At the r²SCAN+rVV10 level, CaBeSi2 in Cmcm shows a lowest optical vibration at Γ of -113 cm⁻¹ and a highest vibration at Γ, without the longitudinal shift of 500 cm⁻¹. At the r²SCAN+D4 level, Zn2SeO3Cl2 in Pccn shows a lowest optical vibration at Γ of 13 cm⁻¹ and a highest vibration at Γ, with the longitudinal shift of 837 cm⁻¹. According to r²SCAN+rVV10, BaNaP in P-62m has a lowest optical vibration at Γ of 70 cm⁻¹ and a highest vibration at Γ, with the longitudinal shift of 263 cm⁻¹. According to r²SCAN+rVV10, AsTeI in Pnma has a lowest optical vibration at Γ of 22 cm⁻¹, a highest vibration at Γ, with the longitudinal shift of 220 cm⁻¹ and a mean frequency of the polar vibrations of 48 cm⁻¹. At the r²SCAN+rVV10 level, ScAuS2 in R-3m shows a lowest optical vibration at Γ of 75 cm⁻¹ and a highest vibration at Γ, with the longitudinal shift of 433 cm⁻¹. At the r²SCAN+rVV10 level, Au3AsSe3 in R3c shows a lowest optical vibration at Γ of 28 cm⁻¹ and a highest vibration at Γ, with the longitudinal shift of 248 cm⁻¹. According to r²SCAN+rVV10, Zn2LiCl5 in P21 has a lowest optical vibration at Γ of 46 cm⁻¹ and a highest vibration at Γ, with the longitudinal shift of 440 cm⁻¹. At the r2SCAN meta-GGA level, SrPd2Ga in P63/mmc shows a lowest optical vibration at Γ of 38 cm⁻¹ and a highest vibration at Γ, without the longitudinal shift of 201 cm⁻¹. According to r²SCAN+rVV10, RhSi3SbAs2 in Cm has a lowest optical vibration at Γ of 127 cm⁻¹ and a highest vibration at Γ, with the longitudinal shift of 443 cm⁻¹. At the r2SCAN meta-GGA level, GaPdRh in Pnma shows a lowest optical vibration at Γ of 76 cm⁻¹ and a highest vibration at Γ, without the longitudinal shift of 241 cm⁻¹. According to r²SCAN+rVV10, Sn6Ba3As4S15 in R3m has a lowest optical vibration at Γ of -14 cm⁻¹ and a highest vibration at Γ, with the longitudinal shift of 366 cm⁻¹. At the r²SCAN+rVV10 level, Ag2GeS3 in Cmc21 shows a lowest optical vibration at Γ of 23 cm⁻¹, a highest vibration at Γ, with the longitudinal shift of 444 cm⁻¹ and a mean frequency of the polar vibrations of 98 cm⁻¹. According to r²SCAN+rVV10, TiCs2N2 in Ibam has a lowest optical vibration at Γ of 32 cm⁻¹ and a highest vibration at Γ, with the longitudinal shift of 690 cm⁻¹. According to r²SCAN+rVV10, PtZr3 in Pm-3n has a lowest optical vibration at Γ of 95 cm⁻¹ and a highest vibration at Γ, without the longitudinal shift of 238 cm⁻¹. At the r²SCAN+rVV10 level, NaSiBO4 in R3c shows a lowest optical vibration at Γ of 73 cm⁻¹ and a highest vibration at Γ, with the longitudinal shift of 1185 cm⁻¹. At the r²SCAN+rVV10 level, ThNBr in P4/nmm shows a lowest optical vibration at Γ of 79 cm⁻¹, a highest vibration at Γ, with the longitudinal shift of 630 cm⁻¹ and a least principal static permittivity of 11.20.